{"compound": "AlAuLaZn2", "space_group": "Imm2", "method": "r²SCAN", "calculated band gap [eV]": 0.00}
{"compound": "Cd5Mn3Se4Te4", "space_group": "R3m", "system": "in the Cd5Zn3Se4Te4 lattice", "method": "PBEsol", "calculated band gap [eV]": 0.00}
{"compound": "Ag2As2Ca", "space_group": "P-3m1", "method": "WC", "calculated band gap [eV]": 0.00}
{"compound": "Au2CuPSe4", "space_group": "I-4", "method": "MS-PBEl", "calculated band gap [eV]": 0.00}
{"compound": "Co3Mn", "space_group": "R-3m", "system": "in the RuCo3 lattice", "method": "HISS", "calculated band gap [eV]": 0.00}
{"compound": "ScZnZr2", "space_group": "P4mm", "method": "MS0", "calculated band gap [eV]": 0.00}
{"compound": "H2S3SeY2", "space_group": "Pm", "system": "-1.5% [010] uniaxial strain", "method": "DD-r²SCANH", "calculated band gap [eV]": 3.48}
{"compound": "lithium aluminum disulfide", "space_group": "I-42d", "method": "HISS", "calculated band gap [eV]": 5.01}